Simulation summary

According to HSE06-D3(BJ)//r²SCAN+rVV10, the etch step (*Ge)(*GeH)2GeH → the surface without it + GeH2(g) (GeH2 leaving, with its neighbour's H) on Ge(110) surface with each topmost Ge atom bonded to one H atom (1.36 nm² cell) (remark: for the first to leave a perfect terrace; its k-points omit Γ, so the gap may be too wide) has a calculated thin-slab band gap including surface states after the reaction step and removal of any gaseous product of 0.95 eV, a highest occupied orbital energy ε_HOMO of the slab relative to E_vac (post-step, any volatile product removed) of -5.20 eV and a lowest unoccupied energy level of the slab relative to vacuum after the reaction step and removal of any gaseous product of -4.24 eV. According to r²SCAN molecular dynamics, one impact of a neutral 50 eV Xe atom on fluorinated m-HfO2(-111) (18.3 F/nm²) (incident along the normal, aimed at a point 0.1 Å from the highest Hf atom, on a line that passes 0.54 Å from F 1.8 Å above the top and 0.10 Å from Hf at the top, slab at 0 K) (remark: one trajectory, not a mean) has an E_kin of the remaining atoms at the final time step (550 fs) of 9.25 eV, a ΔE_pot at end of run (550 fs) of 13.71 eV and an energy transferred to the surrounding solid, modelled by damping, over the full 550 fs trajectory of 26.15 eV.